MnO2 (space group Pbcn) was studied in r2SCAN, where its density equals 5.33 g/cm³, its energy above competing phases equals 16 meV/atom and its cohesive energy equals 4.96 eV/atom. As measured, MnO2 (phase not stated) has a cohesive energy of 1299.1 kJ/mol (298 K). As measured, MnO2 (pyrolusite (β), P42/mnm) has a density of 5.06 g/cm³ (pure material).
MgCoN (space group P42/mmc) was studied in r2SCAN, where its density equals 4.42 g/cm³, its cohesive energy equals 4.07 eV/atom and its states at Fermi level equals 0.23 per eV per atom.
ZrNI (space group P21/c) was studied in r2SCAN+D3, where its density equals 5.26 g/cm³ and its energy above competing phases equals -127 meV/atom. As measured, ZrNI (FeOCl type, Pmmn) has a density of 5.31 g/cm³ (X-ray density, X-ray powder diffraction).
Si (space group P43212) was studied in r2SCAN, where its density equals 2.54 g/cm³, its energy above competing phases equals 204 meV/atom and its cohesive energy equals 4.46 eV/atom. As measured, Si (Fd-3m) has a cohesive energy of 439 kJ/mol (enthalpy of atomization). As measured, Si (phase not stated) has a density of 2.33 g/cm³ (p+ diffused layer).
Within r2SCAN+rVV10, monoclinic NaO6RuSrTi (space group C2/m) is found to have a density of 5.15 g/cm³, an energy above competing phases of 5 meV/atom and a cohesive energy of 5.65 eV/atom.
Sr3NiH2O3 (space group Pmm2) was studied in r2SCAN, where its density equals 4.97 g/cm³, its energy above competing phases equals 139 meV/atom and its cohesive energy equals 4.46 eV/atom.
In2AlHTe3S (space group Cm) was studied in r2SCAN, where its density equals 4.27 g/cm³ and its cohesive energy equals 3.02 eV/atom.
Within PBE, monoclinic Ca2S5Sc2 (space group C2/m) is found to have a density of 2.66 g/cm³, an energy above competing phases of 12 meV/atom and a cohesive energy of 5.07 eV/atom.